First-principles data

r2SCAN gives Na2ThP2 [P-3m1, no. 164] (+3% uniaxial strain along [0001]) a length of lattice vector a of 4.362 Å, a lattice constant c of 7.599 Å, a density ρ of 4.507 g/cm³, an average nearest-neighbor distance of 2.861 Å, a shortest P nearest-neighbour distance of 2.837 Å and a maximum first-shell P–neighbour separation r_max of 3.200 Å.
PBEsol predicts that Ba2GeO4 [I4/mmm] (+1% uniaxial strain along [001]) has a volume of 14.7 A^3/atom.
mBEEF gives Ag2AuTlTiTe4 [P-42m] a m_e* of 1.42 m_e.
DD-RSH-CAM gives CaMgO2 [P4/nmm, no. 129] a calculated E_gap of 5.87 eV.